First-principles data

1. C-doped Σ9 (114)[1$\bar{1}$0] symmetric tilt grain boundary in fcc Cu, interstitial, 0.92 solute atoms per nm²: LAK + Landauer transport (remark: the same calculation in r2SCAN missed its lab check on pure metals' clean boundaries; a lower structure may exist; may not be converged) specific resistance added to the clean boundary's 0.114 fΩ m², specific resistance 0.236 fΩ m², mean electron reflection probability 21.1 %, Landauer conductance per area 0.8912 ×10¹⁵ S/m²
2. Al in bcc Mo (at the Σ3 (110) twist GB), substituting for Mo, 2.37 solute atoms per nm²: LAK + Landauer transport (remark: the same calculation in r2SCAN missed its lab check on pure metals' clean boundaries; the solute hardly binds there; the solute's site lies off the boundary plane; may not be converged) specific resistance added to the clean boundary's 0.217 fΩ m², specific resistance 1.01 fΩ m², mean electron reflection probability 52.9 %, Landauer conductance per area 0.5241 ×10¹⁵ S/m²
3. Co guest atoms at the symmetric (10$\bar{1}$1)[1$\bar{2}$10] tilt boundary of hcp Ru, substituting for Ru, 7.6 solute atoms per nm²: PBEsol + Landauer transport (remark: the same calculation in r2SCAN missed its lab check on pure metals' clean boundaries; the functionals differ widely on the added resistance; what a magnetic solute adds depends strongly on the functional; the functionals differ on the solute's moment; may not be converged; its magnetic state is unsure) specific resistance added to the clean boundary's 0.026 fΩ m², specific resistance 0.310 fΩ m², mean electron reflection probability 33.4 %, Landauer conductance per area 1.078 ×10¹⁵ S/m²
4. Ni at the Σ11 (113)[1-10] symmetric tilt grain boundary in fcc Rh, substituting for Rh, 1.19 solute atoms per nm²: LDA + Landauer transport (remark: the same calculation in r2SCAN missed its lab check on pure metals' clean boundaries; what a magnetic solute adds depends strongly on the functional; the functionals differ on the solute's moment; may not be converged; its magnetic state is unsure) specific resistance added to the clean boundary's 0.016 fΩ m², specific resistance 0.216 fΩ m², mean electron reflection probability 33.7 %, Landauer conductance per area 1.558 ×10¹⁵ S/m²
5. Ti substituting for Al at the Σ5 (310)[001] symmetric tilt grain boundary in CsCl-type NiAl, 1.29 solute atoms per nm²: r2SCAN + Landauer transport (remark: this method missed its lab check on pure metals' clean boundaries; may not be converged) specific resistance added to the clean boundary's 0.165 fΩ m², specific resistance 0.740 fΩ m², mean electron reflection probability 42.6 %, Landauer conductance per area 0.5751 ×10¹⁵ S/m²
6. substitutional Al on the Ru site at the 52.2° Σ75 (3 $\bar{4}$ 0)/(2 $\bar{1}$1 10) asymmetric grain boundary in CsCl-type RuAl, lowest arrangement found, 3.0 antisite atoms per nm²: LAK + Landauer transport (remark: the same calculation in r2SCAN missed its lab check on pure metals' clean boundaries; includes any change in the boundary's own structure) specific resistance added to the clean boundary's 0.77 fΩ m²
7. fluorine at a Σ5 coincidence-site-lattice symmetric tilt boundary in fcc Ir, (210) plane and [001] tilt axis, substituting for Ir, 3.03 solute atoms per nm²: LAK + Landauer transport (remark: the same calculation in r2SCAN missed its lab check on pure metals' clean boundaries; the solute changed the boundary's structure) specific resistance added to the clean boundary's 0.35 fΩ m², specific resistance 0.837 fΩ m², mean electron reflection probability 62.8 %, Landauer conductance per area 0.7504 ×10¹⁵ S/m²